[r2SCAN+U+rVV10] NiFe2Cl8 (C2/m): net magnetization = 0.00 μB/atom
[r²SCAN] BaPt2GaGe (I4mm): colour parameter L* = 72, a* (CIELAB colour) = 7, yellowness (b*) = 7, C* (CIELAB color) = 10